Simulation summary

DFT-r2SCAN run on KMo3Se3 (P63/m) finished: total magnetic moment per atom = 0.00 μ_B/atom